Task: estimate the r2SCAN result for the (321) face of La4Ge3 (I-43d, cubic).
Answer: surface energy γ 0.99 J/m^2

Task: estimate the r²SCAN+rVV10 result for the (210) face of ordered Mg0.25Cd0.75Te (P-43m, cubic).
Answer: surface energy γ 0.46 J/m^2

Q: What does r2SCAN give for the (310) face of cubic strontium hafnium oxide?
A: The surface energy γ is 1.49 J/m^2.

Q: What does r2SCAN give for the (116) face of SnGa4Sb3 (I-42m, tetragonal)?
A: The surface energy γ is 0.67 J/m^2.

Task: estimate the r2SCAN result for the (001) face of orthorhombic Cu8GeS6.
Answer: surface energy γ 0.29 J/m^2

Task: estimate the r2SCAN result for the (100) face of Co4MnY (I-4m2, tetragonal).
Answer: surface energy γ 1.90 J/m^2

Q: What does r²SCAN+rVV10 give for the (01-13) face of K8CsBr (P3m1, trigonal)?
A: The surface energy γ is 0.14 J/m^2.

Task: estimate the r2SCAN result for the (20-21) face of kagome SnCo.
Answer: surface energy γ 1.18 J/m^2